{"formula": "protolytic elimination of C2H6 from AlH2(C2H5) + H2 to form AlH3 in the gas phase", "xc": "ωB97X-D3(BJ)", "new Al–H bond length in the first product [Å]": 1.59, "Mayer bond order of the new Al-H bond in the first product": 0.95, "Hirshfeld atomic charge of aluminum in product 1 [e]": 0.49, "H-C bond length in the second product (bond formed by the reaction) [Å]": 1.10, "second-product Mayer bond order for the newly created H–C bond": 0.98}